First-principles data

transition-state theory on r2SCAN+rVV10 gives bis(ethylcyclopentadienyl)ruthenium adsorbed on a full inhibitor layer of 1,2,4-triazole (bound by triazole → C2H2N3* + ½ H2; 5.4 per nm²) on bare copper(111) (simulation cell cross-section 1.48 nm²) (remark: not checked against measurements; with estimated vibrations) an Arrhenius activation energy of molecular desorption at 250 °C of 0.65 eV, a log10 of the pre-exponential for desorption of the adsorbed molecule without reaction, in s⁻¹, at 250 °C of 18.2, a decadic logarithm of the molecular desorption rate constant in s⁻¹ at 150 °C of 10.5, a decadic logarithm of the molecular desorption rate constant in s⁻¹ at 250 °C of 12.0 and a decadic logarithm of the molecular desorption rate constant in s⁻¹ at 350 °C of 13.0.
transition-state theory on HSE06-D3(BJ)//r2SCAN+rVV10 gives the reaction Ru(dmbd)(CO)2* + H2 → RuH(CO)2(dmbd·H)* on OH-terminated amorphous HfO2 (6.7 groups/nm²) bearing Ru(dmbd)(CO)2* formed from Ru(dmbd)(CO)3 by CO elimination (A = 1.19 nm², P = 10 Pa) (remark: not checked against measurements; one patch of a glass that a learned potential made; the precursor's own reaction is doubtful) a log k (base 10, k in s⁻¹) for the surface reaction from the adsorbed state at 250 °C of -4.1.
transition-state theory on r2SCAN+rVV10 predicts that the reaction MoCl5 → MoCl4* + Cl* at a full inhibitor layer of CF3C2H4SH (bound by CF3C2H4SH → C3H4SF3* + ½ H2; 6.1 per nm²) on bare tungsten(110) (A = 1.48 nm², P = 10 Pa) (remark: not checked against measurements; an inhibitor lifts off the surface, over an unknown barrier; from a constrained structure, not a true saddle; includes a rearrangement of the surface; the inhibitors move aside, over an unknown barrier; the top may be a constrained point on the way into the layer; with estimated vibrations) has an Arrhenius activation energy at 400 °C, relative to the adsorbed state of 3.64 eV, a lg(A/s⁻¹) for the forward reaction of the adsorbed reactant, T = 400 °C of 11.8, a log k (base 10, k in s⁻¹) for the surface reaction from the adsorbed state at 400 °C of -15.5 and a log10 of the reaction probability per surface collision at 400 °C of -30.5.
r2SCAN+rVV10 gives the reaction Ru(acac)3 → C15H20O6Ru* + H* (by C-H scission; Ru(acac)3 = tris(acetylacetonato)ruthenium) on model Ru native oxide: disordered RuO2 overlayer on Ru(0001), 3.8 OH per nm² (simulation cell cross-section 1.57 nm²) (remark: one patch of a glass that a learned potential made) a Bader charge on the reacting Ru atom in the transition state of 1.33 e, a Bader charge on the reacting O atom in the transition state of -1.11 e, a Bader charge on the reacting C atom in the transition state of -0.17 e and a Bader charge on the reacting H atom in the transition state of 0.49 e.
rev-vdW-DF2//r2SCAN+rVV10 predicts that the reaction Cl* + Hf(NEtMe)4 → NEtMe* + HfCl(NEtMe)3 (Hf(NEtMe)4 = tetrakis(ethylmethylamido)hafnium) on Si(100)-(2×1), with one Cl on each dimer atom (1.18 nm² cell) (remark: r2SCAN+rVV10 missed its lab check on barriers; a lower path may exist) has a transition-state energy relative to the separated reactants of 0.64 eV.
transition-state theory on optB88-vdW//r2SCAN+rVV10 predicts that tetraisopropoxohafnium adsorbed on bare platinum(111) (A = 1.67 nm², P = 10 Pa) (remark: not checked against measurements; its electronic state is in doubt) has a log10 of the equilibrium fractional coverage of the molecular (non-dissociated) precursor state at 250 °C, ignoring its reactions of 0.0.
rev-vdW-DF2//r2SCAN+rVV10 gives bis(ethylcyclopentadienyl)ruthenium adsorbed on a full inhibitor layer of phenol (bound by phenol → C6H5O* + H*; 1.7 per nm²), less one molecule per cell, on amorphous Si3N4 with 4.3×10¹⁴ cm⁻² NH2 and 4.3×10¹⁴ cm⁻² NH (simulation cell cross-section 1.16 nm²) (remark: not checked against measurements; one patch of a glass that a learned potential made; the slab has a lower form) a molecular E_ads, negative for exothermic adsorption of -1.11 eV.
transition-state theory on ωB97M-V//r2SCAN+rVV10 predicts that the reaction MoOF3* + H2 → MoHOF2* + HF on a-WO3 (4.1 OH nm⁻²), modelling the native oxide of tungsten, bearing the surface product of O-H* + MoOF4 → O-MoOF3* + HF (A = 1.46 nm², P = 10 Pa) (remark: not checked against measurements; one patch of a glass that a learned potential made; the precursor's own reaction is doubtful) has an Arrhenius activation energy at 250 °C, relative to the adsorbed state of 1.52 eV, a log k (base 10, k in s⁻¹) for the surface reaction from the adsorbed state at 250 °C of -4.4, a decadic logarithm of the reverse reaction rate constant, k in s⁻¹, at 250 °C of 8.8, an Arrhenius-form activation energy for release of the gaseous product from the surface at 250 °C of 0.27 eV, a lg(k_des/s⁻¹) for gaseous product desorption, T = 250 °C of 12.6 and a log10 of the reaction probability per surface collision at 250 °C of -17.6.
r2SCAN+rVV10 gives the reaction O-H* + HfCp(NMe2)3 → O-Hf(C5H5)(NMe2)2* + HNMe2 (HfCp(NMe2)3 = (cyclopentadienyl)tris(dimethylamido)hafnium) on hydroxylated h-La2O3(0001) with 10.0 OH nm⁻² (simulation cell cross-section 1.20 nm²) (remark: the slab has a lower form; the surface has many forms, and lower ones may exist) a dTS(H–N) of the bond formed in the reaction of 1.37 Å, a dTS(Hf–O) of the bond formed in the reaction of 2.16 Å, a dTS(O–H) of the bond cleaved in the reaction of 1.15 Å, a dTS(Hf–N) of the bond cleaved in the reaction of 2.35 Å, a lower bound on the imaginary frequency of the transition state of 738 cm^-1 and a ΔZPE‡ relative to the separated reactants of 0.02 eV.
RPBE//r2SCAN+rVV10 predicts that a full inhibitor layer of (dimethylamino)trimethylsilane (bound by SiMe3(NMe2) → SiC5H14N* + ½ H2) on bare Ir(111) (1.59 nm² cell, 1.9 molecules per nm²) (remark: r2SCAN+rVV10 missed its lab check on layers' densities and losses) has a total reaction energy of the layer divided by its number of molecules of 1.15 eV.
r2SCAN+rVV10 predicts that the reaction Ru(EtCp)2 → C14H17Ru* + H* (by C-H scission; Ru(EtCp)2 = bis(ethylcyclopentadienyl)ruthenium) at a full inhibitor layer of (tert-butyl)(dimethylamino)dimethylsilane (bound by SiMe2(tBu)(NMe2) → SiC8H20N* + ½ H2; 1.9 per nm²), less one molecule per cell, on bare ruthenium(0001) (simulation cell cross-section 1.57 nm²) (remark: not checked against measurements; the inhibitors move aside, over an unknown barrier) has an energy change of reaction from isolated reactants to adsorbed products of -2.19 eV.
rev-vdW-DF2//r2SCAN+rVV10 predicts that tricarbonyl(trimethylenemethane)ruthenium adsorbed on a full inhibitor layer of butanoic acid (bound by nPrCOOH → C4H7O2* + ½ H2; 5.6 per nm²), less one molecule per cell, on clean (100) surface of TiN (simulation cell cross-section 1.78 nm²) (remark: not checked against measurements; its electronic state is in doubt) has a molecular E_ads, negative for exothermic adsorption of -0.33 eV.